Computed values

HSE06 predicts that InNb3 (Pm-3n, #223) has a density of states within about 0.2 eV of the Fermi level of 1.036 states/eV per atom.

r2SCAN+D4 predicts that AlH6Lu (R-3m, #166) (under 8 GPa pressure) (remark: doubtful) has a mean electron mass of 0.32 m_e.

LDA gives BrIK2 (P4/mmm, #123) an elastic Debye temperature of 159.0 K.

GFN1-xTB (tight binding) gives C3Ti3V (Cmcm, #63) a volume of 10 Å³/atom.

PBEsol gives Mg6SSe2Te3 (Pm) a hole mass (harmonic mean over directions) of 0.671 m_e.

r2SCAN gives O6Pb2SnZr (Pmm2, #25) ((001) in-plane biaxial strain of +1%) a mean electron mass of 0.36 m_e.

PBEsol predicts that BMn (Cmcm, #63) ((001) in-plane biaxial strain of +1%) has a density of states within about 0.2 eV of the Fermi level of 0.592 states/eV per atom, a mean Fermi velocity of 2.768 10⁵ m/s, a spin polarisation near the Fermi level of 16.49 %, a largest spin moment on one atom of 1.636 μB, an energy relative to the unstrained cell of 2.502 meV/atom and a mean in-plane stress, positive in tension of 5.129 GPa.

r2SCAN+D3(BJ) predicts that NiSe2 (P-3m1) has a density of states within about 0.2 eV of the Fermi level of 0.438 states/eV per atom and a mean Fermi velocity of 4.992 10⁵ m/s.